Crystal & Space group & System & Method & Density of states within about 0.4 eV of the Fermi energy [states/eV per atom] \\
\hline
La2TiIr4Ge3 & P-4m2 & neutral H interstitial defect (H_i), calculated in a cell of 30 atoms & HSE & 0.476 \\
WC-type RuB & - & Ag-for-Ru substitution (AgRu), sublattice concentration 1/18 & MS1 & 0.324 \\